First-principles data

optB88-vdW//r2SCAN+rVV10 predicts that the reaction Hf(NMe2)4 → Hf(NMe2)3* + NMe2* (Hf(NMe2)4 = tetrakis(dimethylamido)hafnium) at a full inhibitor layer of bis(dimethylamino)dimethylsilane (bound by SiMe2(NMe2)2 → SiC4H12N* + C2H6N*; 1.3 per nm²), less one molecule per cell, on bare C54 TiSi2(001) surface (A = 1.57 nm² per cell) (remark: not checked against measurements; the slab has a lower form) has an ETS relative to the separated reactants of -2.66 eV, an Ea from the adsorbed state of 0.49 eV, an inhibitor-induced shift in transition-state energy (inhibited minus uninhibited surface, each at its best site) of 0.04 eV and a ΔE_rxn (separated reactants → adsorbed products) of -3.00 eV.
optB88-vdW//r2SCAN+rVV10 gives the reaction [CH3O3S]* + Mo(CO)6 → [CH3O3S]Mo(CO)5* + CO at a full inhibitor layer of methanesulfonic acid (bound by MeSO3H + OH* → CH3SO3* + H2O; 3.6 per nm²), less one molecule per cell, on amorphous Al2O3 surface with an OH density of 7.2 nm⁻² (A = 1.11 nm² per cell) (remark: not checked against measurements; one patch of a glass that a learned potential made; the slab has a lower form) an ETS relative to the separated reactants of 0.59 eV, an Ea from the adsorbed state of 1.42 eV, a ΔE_rxn (separated reactants → adsorbed products) of 0.11 eV and a reaction energy from the separated reactants to the separated products of 0.14 eV.
HSE06-D3(BJ)//r2SCAN+rVV10 predicts that the reaction O-H* + Hf(MeCp)2Me(OMe) → O-Hf(MeCp)2(OMe)* + CH4 (Hf(MeCp)2Me(OMe) = methoxo(methyl)bis(methylcyclopentadienyl)hafnium) on hydroxylated monoclinic ZrO2(-111), with 4.5 bridging OH per nm² (1.33 nm² cell) (remark: r2SCAN+rVV10 missed its lab check on barriers; other bonds change too) has an ETS relative to the separated reactants of -1.22 eV.
HSE06-D3(BJ)//r2SCAN+rVV10 gives the reaction [C4H8O]* + Ru(tmm)(CO)3 → [C4H8O]Ru(tmm)(CO)2* + CO (Ru(tmm)(CO)3 = tricarbonyl(trimethylenemethane)ruthenium) at a full inhibitor layer of butanal (bound by butanal → C4H8O*; 0.9 per nm²) on amorphous Si3N4 with 4.3 NH2 and 4.3 NH per nm² (1.16 nm² cell) (remark: not checked against measurements; a spectator ligand has slipped on or left its metal; its edge-sharing tetrahedra may be unusually reactive; one patch of a glass that a learned potential made; the slab has a lower form) an ETS relative to the separated reactants of 2.18 eV, an Ea from the adsorbed state of 3.00 eV, a ΔE_rxn (separated reactants → adsorbed products) of 2.02 eV and a reaction energy from the separated reactants to the separated products of 2.02 eV.
optB88-vdW//r2SCAN+rVV10 gives the reaction [S]* + MoO2Cl2 → Cl* + [S]MoO2Cl* at a full inhibitor layer of butanethiol (bound by BuSH → C4H9* + S* + ½ H2; 2.7 per nm²) on bare W(110) (1.48 nm² cell) (remark: not checked against measurements; the top may be a constrained point on the way into the layer) an ETS relative to the separated reactants of -0.70 eV.
r2SCAN+rVV10 gives the reaction [C5H7O2]* + Hf(NEtMe)4 → NEtMe* + [C5H7O2]Hf(NEtMe)3* (Hf(NEtMe)4 = tetrakis(ethylmethylamido)hafnium) at a full inhibitor layer of acetylacetone (enol) (bound by Hacac + OH* → C5H7O2* + H2O; 3.3 per nm²), less one molecule per cell, on amorphous HfO2 surface with an OH density of 6.7 nm⁻² (A = 1.19 nm² per cell) (remark: not checked against measurements; from a constrained structure, not a true saddle; one patch of a glass that a learned potential made) an ETS relative to the separated reactants of 1.26 eV.
r2SCAN+rVV10 predicts that the reaction MoO2Br2 → MoOBr2* + O* on bare Ru(0001) (1.01 nm² cell) (remark: this method missed its lab check on barriers; a higher saddle may lie on the way; a lower path may exist; a structure isn't fully relaxed) has an ETS relative to the separated reactants of -2.71 eV.
r2SCAN on r2SCAN+rVV10 geometries gives the reaction Si-CH3 + NH3 → Si-NH2 + CH4 of one molecule with one Si-CH3 bond in amorphous SiC:H with a hydrogen content of 42 at.% (simulation cell Si40C44H60) (at one 1.86 Å bond picked for a low product, with the attacked Si bonded to 4 C, and the leaving C to 3 H and 1 Si at angles of 107°, 113° and 114° to the bond) (remark: barely checked against measurements; the glass is a bond-switching model; probably about 0.2 eV too low, to judge by coupled cluster on molecules) a barrier height ΔE‡ relative to the infinitely separated molecule and glass of 3.21 eV and an ETS − E(lowest state of the molecule beside the bond) of 2.57 eV.
r2SCAN+rVV10 gives the reaction O-[C3H9Si]* + CoCp2 → O-Co(C5H5)* + [C3H9Si]C5H5 (CoCp2 = bis(cyclopentadienyl)cobalt) at a full inhibitor layer of (dimethylamino)trimethylsilane (bound by SiMe3(NMe2) + H* → SiC3H9* + C2H7N; 0.7 per nm²) on methylated a-SiO2 representing SiOCH, with surface densities of 2.8 nm⁻² for Si-CH3 and 1.4 nm⁻² for OH (A = 1.45 nm² per cell) (remark: not checked against measurements; a higher saddle may lie on the way; from a constrained structure, not a true saddle; one patch of a glass that a learned potential made; the slab may have a lower form) an ETS relative to the separated reactants of 2.29 eV and an Ea from the adsorbed state of 2.88 eV.
r2SCAN+rVV10 predicts that the reaction Ru(EtCp)2 → C14H17Ru* + H* (by C-H scission, on the surface's metal atoms; Ru(EtCp)2 = bis(ethylcyclopentadienyl)ruthenium) at a full inhibitor layer of CF3COOH (bound by CF3COOH → C2O2F3* + ½ H2; 5.6 per nm²) on bare TiN(100) (1.78 nm² cell) (remark: not checked against measurements; from a constrained structure, not a true saddle) has an ETS relative to the separated reactants of 3.51 eV, an Ea from the adsorbed state of 4.25 eV and an inhibitor-induced shift in transition-state energy (inhibited minus uninhibited surface, each at its best site) of 3.19 eV.
optB88-vdW//r2SCAN+rVV10 predicts that the reaction [C4H9O3P]H* + MoO2Cl2 → [C4H9O3P]MoO2Cl* + HCl at a full inhibitor layer of butylphosphonic acid (bound by BuPO3H2 → PC4H10O3* + ½ H2; 5.9 per nm²), less one molecule per cell, on Mo(110) (clean surface) (A = 1.54 nm² per cell) (remark: not checked against measurements; from a constrained structure, not a true saddle; the reference layer relaxed to a lower form) has an ETS relative to the separated reactants of 1.15 eV.
rev-vdW-DF2//r2SCAN+rVV10 predicts that the reaction Hf(NMe2)4 → Hf(NMe2)3* + NMe2* (Hf(NMe2)4 = tetrakis(dimethylamido)hafnium) at a full inhibitor layer of butanethiol (bound by BuSH → C4H9S* + ½ H2; 5.6 per nm²) on bare Cu(110) (1.08 nm² cell) (remark: not checked against measurements; a surface atom is drawn up, over an unknown barrier; from a constrained structure, not a true saddle; the inhibitors move aside, over an unknown barrier) has an ETS relative to the separated reactants of 3.79 eV and an Ea from the adsorbed state of 4.27 eV.
r2SCAN+rVV10 gives the reaction Si-H + H2O → Si-OH + H2 of one molecule with one Si-H bond in amorphous silicon nitride with 20 at.% incorporated H (SiN:H, simulated as Si44N62H26) (mean from a sample of 3 typical bonds) (remark: barely checked against measurements; the glass is a bond-switching model; probably about 0.2 eV too low, to judge by coupled cluster on molecules) a barrier height ΔE‡ relative to the infinitely separated molecule and glass of 1.51 eV and an ETS − E(lowest state of the molecule beside the bond) of 2.25 eV.
PBE0-D3(BJ) on r2SCAN+rVV10 geometries gives the reaction Si-H + NH3 → Si-NH2 + H2 of one molecule with one Si-H bond in amorphous hydrogenated silicon carbonitride (a-SiCN:H) containing 21 at.% hydrogen (Si46N32C26H28 model) (for a representative 1.49 Å bond between the Si under attack (bound to 1 H, 1 N, 2 C) and the leaving-group H (bound to 1 Si)) (remark: barely checked against measurements; the glass is a bond-switching model; this glass's gap and easiest reactions may be those of defects; probably about 0.2 eV too low, to judge by coupled cluster on molecules; the highest of 2 saddles; a higher saddle may lie on the way) a barrier height ΔE‡ relative to the infinitely separated molecule and glass of 1.67 eV.
PBE0-D3(BJ) on r2SCAN+rVV10 geometries predicts that the reaction Si-N + H2O → Si-OH + H-N of one molecule with one Si-N bond in Si-rich a-SiN:H with 13 at.% H (Si52N56H16 model) (at one 1.73 Å bond picked as typical, with the attacked Si bonded to 1 H, 2 N and 1 Si, and the leaving N to 3 Si at angles of 108° and 127° to the bond) (remark: barely checked against measurements; the glass is a bond-switching model; probably about 0.2 eV too low, to judge by coupled cluster on molecules; the attacked bond doesn't fully break) has a barrier height ΔE‡ relative to the infinitely separated molecule and glass of 1.32 eV.
PBE0-D3(BJ) on r2SCAN+rVV10 geometries gives the reaction Si-Si + HF → Si-F + H-Si of one molecule with one Si-Si bond in amorphous SiO_x (x = 1.75) in a supercell of composition Si40O70 (mean from a sample of 3 typical bonds) (remark: barely checked against measurements; the glass is a bond-switching model; probably about 0.2 eV too low, to judge by coupled cluster on molecules; many such bonds gave no path) a barrier height ΔE‡ relative to the infinitely separated molecule and glass of 1.76 eV and an ETS − E(lowest state of the molecule beside the bond) of 1.98 eV.
optB88-vdW//r2SCAN+rVV10 predicts that the reaction MoCl5 → MoCl4* + Cl* at a full inhibitor layer of 3-hexyne (bound by hexyne + H* → C6H11*; 2.7 per nm²), less one molecule per cell, on amorphous TiO2 surface with an OH density of 4.1 nm⁻² (A = 1.46 nm² per cell) (remark: not checked against measurements; an unconfirmed saddle; one patch of a glass that a learned potential made) has an ETS relative to the separated reactants of -1.15 eV, an Ea from the adsorbed state of 0.22 eV and an inhibitor-induced shift in transition-state energy (inhibited minus uninhibited surface, each at its best site) of 0.15 eV.
r2SCAN+rVV10 gives the reaction Si-O + H2 → Si-H + H-O of one molecule with one Si-O bond in amorphous silicon oxycarbide with 9% C and no H (modelled as Si42C10O64) (at one 1.68 Å bond picked for a low product, with the attacked Si bonded to 3 O and 1 C, and the leaving O to 2 Si at an angle of 125° to the bond) (remark: barely checked against measurements; the glass is a bond-switching model; probably about 0.2 eV too low, to judge by coupled cluster on molecules) a barrier height ΔE‡ relative to the infinitely separated molecule and glass of 1.45 eV and an ETS − E(lowest state of the molecule beside the bond) of 1.57 eV.
r2SCAN+rVV10 predicts that the reaction Ru(tmm)(CO)3 → Ru(tmm)(CO)2* + CO (Ru(tmm)(CO)3 = tricarbonyl(trimethylenemethane)ruthenium) at a full inhibitor layer of acetic acid (bound by AcOH + OH* → C2H3O2* + H2O; 3.8 per nm²), less one molecule per cell, on model ruthenium native oxide, disordered RuO2 on Ru(0001), OH density 3.8 per nm² (A = 1.57 nm² per cell) (remark: not checked against measurements; from a constrained structure, not a true saddle; one patch of a glass that a learned potential made; the reference layer relaxed to a lower form; the true top may be higher) has an ETS relative to the separated reactants of 0.49 eV, an Ea from the adsorbed state of 1.31 eV and an inhibitor-induced shift in transition-state energy (inhibited minus uninhibited surface, each at its best site) of 0.16 eV.